transition-state theory on HSE06-D3(BJ)//r2SCAN+rVV10 run on β-Si3N4(0001) with 6.0 OH and 6.0 NH per nm², carrying the product of Ru(dmbd)(CO)3 → Ru(dmbd)(CO)2* + CO, reaction Ru(dmbd)(CO)2* + H2 → Ru(dmbd)(CO)(H2)* + CO, 1.50 nm² cell, gas at 10 Pa (remark: not checked against measurements; the adsorbed and transition states count from slightly different forms of the surface; the reference surface relaxed to a lower form; the slab has a lower form) finished: log10 of the net rate per site in s⁻¹, ignoring competing reactions (150 °C) = -15.5, log10 of the net rate per site in s⁻¹, ignoring competing reactions (250 °C) = -11.9, log10 of the net rate per site in s⁻¹, ignoring competing reactions (350 °C) = -9.5, log10 of the net rate per site in s⁻¹, ignoring competing reactions (450 °C) = -7.7
transition-state theory on rev-vdW-DF2//r2SCAN+rVV10 run on bare W(110), reaction HfCl4 → HfCl3* + Cl* at a full inhibitor layer of benzenethiol (bound by PhSH → C6H5* + S* + ½ H2; 2.0 per nm²), 1.48 nm² cell, gas at 10 Pa (remark: not checked against measurements; the product can fall back, so it assumes a further step that takes 1 s; with estimated vibrations) finished: log10 of the net rate per site in s⁻¹, ignoring competing reactions (150 °C) = -2.8, log10 of the net rate per site in s⁻¹, ignoring competing reactions (250 °C) = -4.9, log10 of the net rate per site in s⁻¹, ignoring competing reactions (350 °C) = -6.4
transition-state theory on ωB97M-V//r2SCAN+rVV10 run on a-HfO₂ with a surface OH coverage of 6.7 per nm², reaction O-[C3H9Si]* + Hf(OtBu)4 → O-Hf(OtBu)3* + [C3H9Si]OtBu (Hf(OtBu)4 = tetrakis(tert-butoxo)hafnium) at a full inhibitor layer of (dimethylamino)trimethylsilane (bound by SiMe3(NMe2) + H* → SiC3H9* + C2H7N; 2.5 per nm²), 1.19 nm² cell, gas at 10 Pa (remark: not checked against measurements; crowded by its periodic images; one patch of a glass that a learned potential made; with estimated vibrations) finished: log10 of the net rate per site in s⁻¹, ignoring competing reactions (150 °C) = -17.0, log10 of the net rate per site in s⁻¹, ignoring competing reactions (250 °C) = -15.3, log10 of the net rate per site in s⁻¹, ignoring competing reactions (350 °C) = -14.2
transition-state theory on optB88-vdW//r2SCAN+rVV10 run on Ru (0001), bare, reaction [C4H9S]* + CoCp(CO)2 → [C4H9S]Co(C5H5)(CO)* + CO (CoCp(CO)2 = dicarbonyl(cyclopentadienyl)cobalt) at a full inhibitor layer of butanethiol (bound by BuSH → C4H9S* + ½ H2; 5.7 per nm²), less one molecule per cell,, 1.57 nm² cell, gas at 10 Pa (remark: not checked against measurements; a spectator ligand has slipped on or left its metal; from a constrained structure, not a true saddle; other bonds change too; the top may be a constrained point on the way into the layer; with estimated vibrations) finished: log10 of the net rate per site in s⁻¹, ignoring competing reactions (150 °C) = -10.0, log10 of the net rate per site in s⁻¹, ignoring competing reactions (250 °C) = -8.3, log10 of the net rate per site in s⁻¹, ignoring competing reactions (350 °C) = -7.2
transition-state theory on optB88-vdW//r2SCAN+rVV10 run on amorphous WO₃ slab with a surface OH density of 4.1 per nm², modeling the native oxide on tungsten, reaction Hf(OiPr)4 → Hf(OiPr)3* + OiPr* (Hf(OiPr)4 = tetraisopropoxohafnium), 1.46 nm² cell, gas at 10 Pa (remark: r2SCAN+rVV10 missed its lab check on sticking probabilities; one patch of a glass that a learned potential made; the product can fall back, so it assumes a further step that takes 1 s; with estimated vibrations) finished: log10 of the net rate per site in s⁻¹, ignoring competing reactions (150 °C) = -7.3, log10 of the net rate per site in s⁻¹, ignoring competing reactions (250 °C) = -5.9, log10 of the net rate per site in s⁻¹, ignoring competing reactions (350 °C) = -5.1, log10 of the net rate per site in s⁻¹, ignoring competing reactions (450 °C) = -6.5
transition-state theory on ωB97M-V//r2SCAN+rVV10 run on amorphous SiO2 with 4.1 OH per nm², carrying the product of O-H* + RuCpEt(CO)2 → O-Ru(C5H5)(CO)2* + C2H6, reaction Ru(C5H5)(CO)2* + H2 → RuH(C5H5)(CO)2* + H* (with that H on an atom that held the fragment, and then RuC7H6O2 leaves to the gas), 1.45 nm² cell, gas at 10 Pa (remark: not checked against measurements; an upper limit; one patch of a glass that a learned potential made; the precursor's own reaction is doubtful; the slab has a lower form) finished: log10 of the net rate per site in s⁻¹, ignoring competing reactions (150 °C) = -10.0, log10 of the net rate per site in s⁻¹, ignoring competing reactions (250 °C) = -7.4, log10 of the net rate per site in s⁻¹, ignoring competing reactions (350 °C) = -5.6, log10 of the net rate per site in s⁻¹, ignoring competing reactions (450 °C) = -4.3
transition-state theory on HSE06-D3(BJ)//r2SCAN+rVV10 run on Si(110) surface with each topmost Si atom capped by one hydrogen atom, reaction SnCl4 → SnCl3* + Cl* (opening one of the surface's Si-Si bonds), 1.25 nm² cell, gas at 10 Pa (remark: r2SCAN+rVV10 missed its lab check on sticking probabilities; a lower path may exist; the product can fall back, so it assumes a further step that takes 1 s; with estimated vibrations) finished: log10 of the net rate per site in s⁻¹, ignoring competing reactions (150 °C) = -21.4, log10 of the net rate per site in s⁻¹, ignoring competing reactions (250 °C) = -17.3, log10 of the net rate per site in s⁻¹, ignoring competing reactions (350 °C) = -14.9, log10 of the net rate per site in s⁻¹, ignoring competing reactions (450 °C) = -14.4
transition-state theory on r2SCAN+rVV10 run on bare (100) face of TiN, reaction benzaldehyde → C7H5O* + H* (by C-H scission, on the surface's metal atoms), 1.16 nm² cell, gas at 10 Pa (remark: this method missed its lab check on sticking probabilities; assumes that the H is carried off; the product is barely a minimum) finished: log10 of the net rate per site in s⁻¹, ignoring competing reactions (150 °C) = -8.4, log10 of the net rate per site in s⁻¹, ignoring competing reactions (250 °C) = -4.2, log10 of the net rate per site in s⁻¹, ignoring competing reactions (350 °C) = -1.3, log10 of the net rate per site in s⁻¹, ignoring competing reactions (450 °C) = 0.7